* trigonal AlIn5N2As4 (P3m1), As-site Sn (site 1 of 4), 1 of 12 replaced: r2SCAN+rVV10 ΔE_sub 1.7 eV
* 2Ha-TaSe2, Ta-site Sb, 1 of 8 replaced: r2SCAN+D3(BJ) ΔE_sub 3.6 eV
* orthorhombic Pd11Mn (Immm), Pd-site Cu (site 2 of 5), 1 of 33 replaced: r2SCAN (remark: not the ground state) ΔE_sub -0.1 eV
* 2H-WSe2 (P63/mmc), Al substituting for W, 1 in 8: r2SCAN+rVV10 ΔE_sub 2.6 eV
* IrGe4 (P3121), As substituting for Ge (site 2 of 3), 1 in 24: r2SCAN ΔE_sub -0.2 eV
* Ba4Ag2Ga (R-3m), Pt substituting for Ag, 1 in 8: MACE-MPA-0 (machine-learned potential) ΔE_sub -1.1 eV
* rhombohedral Bi2Se3 (R-3m), Bi-site Lu, 1 of 14 replaced: PBEsol (remark: doubtful: it includes the strain energy of another functional's geometry) ΔE_sub -3.4 eV
* Cd3HgS4 (P-4m2), Sb substituting for S (next to 4 Cd), 1 in 16: r2SCAN ΔE_sub 2.7 eV